Calculated properties

| compound | symmetry | theory | calculated energy gap [eV] |
|---|---|---|---|
| Ba2CuIrO6 | I4/mmm, No. 139 | HSE06 hybrid DFT | 1.82 |
| Na3LiAg4Cl8 | R-3m, No. 166 | HSE06 hybrid DFT | 4.05 |